First-principles data

* MnCrVTi(1 1 0) [P4mm, no. 99], slab thickness = 4.1 Å: vdW-DF2 (remark: doubtful: the cells may be in different spin or electronic states, so their differences needn't come from the stated change) DOS near EF (about ±0.2 eV) 1.332 states/eV per atom